Calculated properties

Task: estimate the hybrid DFT (HSE06) result for a +2 charged peroxide defect (self-trapped holes) in amorphous InGaZnO4 with a low density of 5.24 g cm⁻³ (residing within a few Å of an O atom with states at the top of the valence band, original first shell: 1 Ga at 1.81 Å, 2 Zn at 1.93 and 1.95 Å) (remark: a learned potential made the glass; not checked against measurements, and a related check on crystals missed; one site in one model).
Answer: charge-state transition level (+2/0) under the CBM 2.01 eV and charge-state transition level (+2/0) referenced to the VBM 0.48 eV